Computed values

formula & space group & method & mean Bader charge (Co) [e] & mean Bader charge (Nb) [e] & mean Bader charge (O) [e] \\
\hline
CoNbO$_{4}$ & C2/m, monoclinic & r2SCAN+U & 1.59 & 2.83 & -1.10 \\